Computed values

| formula | space group | method | remark | result |
|---|---|---|---|---|
| MoTeS on PdSe2 | - | r²SCAN+rVV10 with HSE06 band edges | - | conduction band offset ΔEc (positive if lower in PdSe2) -0.963 eV |
| AlN (11-20) (P63mc) grown on Ga2AsP (100) (P-4m2) [zincblende (110)] | - | r²SCAN+rVV10 with HSE06 band edges | - | valence band offset ΔEv (positive if lower in Ga2AsP) -2.31 eV; conduction band offset ΔEc (positive if lower in Ga2AsP) 1.58 eV |
| I4/mmm Ca4Sb2O(001) on Pm-3m CsPbF3(100), fit 3 | - | r²SCAN+rVV10 with HSE06 band edges | - | valence band offset ΔEv (positive if lower in CsPbF3) 1.24 eV; conduction band offset ΔEc (positive if lower in CsPbF3) -0.161 eV |
| Cu2HgSiTe4 (001) (I-42m) grown on PbS (100) (Fm-3m) | - | r²SCAN+rVV10 with HSE06 band edges | - | valence band offset ΔEv (positive if lower in PbS) 0.351 eV; conduction band offset ΔEc (positive if lower in PbS) 0.601 eV |
| ZnGeN2 (010) (Pna21) grown on InPO4 (011) (Cmcm) | - | r²SCAN+rVV10 with HSE06 band edges | - | valence band offset ΔEv (positive if lower in InPO4) 1.46 eV; conduction band offset ΔEc (positive if lower in InPO4) 0.199 eV |
| P63/mmc Mg(10-11) on Cmcm Fe3Al2Si4(010), fit 3 | - | r²SCAN+rVV10 | - | separation work 2.23 J m-2; d_min (film–substrate) 2.66 Å; contact potential difference -0.220 eV |
| 1L ZrS2 supported on NbS2 | - | r²SCAN+rVV10 | - | unrelaxed work of separation W_sep 0.259 J m-2; vertical separation dz at the interface 3.24 Å; contact work function 6.29 eV; change in vacuum level upon adsorption of the 2D material -0.0967 eV |
| Fdd2 Au2O3(110) on Fd-3m Ge(100) | - | r²SCAN+rVV10 with HSE06 band edges | - | valence band offset ΔEv (positive if lower in Ge) -1.18 eV; conduction band offset ΔEc (positive if lower in Ge) 0.649 eV |
| LaIrSiO | P4/nmm | r2SCAN meta-GGA | - | magnetization M 0.00 μB per atom |
| Fd-3m ZnGa2O4(110) on Fd-3m ZnAl2O4(110) | - | r²SCAN+rVV10 with HSE06 band edges | - | valence band offset ΔEv (positive if lower in ZnAl2O4) -0.165 eV; conduction band offset ΔEc (positive if lower in ZnAl2O4) -1.79 eV |
| Cmcm LaRh(010) on Fm-3m NaCl(100) | - | r²SCAN+rVV10 | - | d_min (film–substrate) 2.99 Å; interface dipole (ID) 0.591 eV |
| RhGe on CdSe(10-10) | - | r²SCAN with HSE06 band edges | this method failed a lab check: a barrier's change between two contacts on one III–V crystal; this method failed a lab check: a barrier's change between two nitrides or other such compounds on Si or Ge | n-type SBH 0.145 eV; p-type SBH 1.27 eV |
| ZrO2 (100) (P42/nmc) grown on TiO2 (110) (P42/mnm) | - | r²SCAN+rVV10 with HSE06 band edges | - | valence band offset ΔEv (positive if lower in TiO2) -0.568 eV; conduction band offset ΔEc (positive if lower in TiO2) 1.75 eV |
| In (110) (I4/mmm)/CaO (100) (Fm-3m) | - | r²SCAN+rVV10 | - | d_min (film–substrate) 2.64 Å; interface dipole (ID) 2.18 eV |
| SrO (100) (Fm-3m)/CaZnF4 (001) (I41/a) | - | r²SCAN+rVV10 | - | separation work 1.08 J m-2; d_min (film–substrate) 2.05 Å; interface dipole (ID) -2.44 eV |
| Ta6C5 | P3112 | r2SCAN meta-GGA | - | magnetization M 0.00 μB per atom |